First-principles data

compound & space group & method & energy of formation [eV/atom] \\
\hline
CsAuC2 & P4/mmm & PET-MAD-S 1.6 (machine-learned potential) & 0.08 \\
Ru3IrCo3 & P3m1 & PET-OMat-S (machine-learned potential) & 0.08 \\
Ti7Ni3 & P63mc & GGA-PBEsol & -0.21 \\
Zr3Pd3PtAs4 & Cm & r2SCAN meta-GGA & -0.85 \\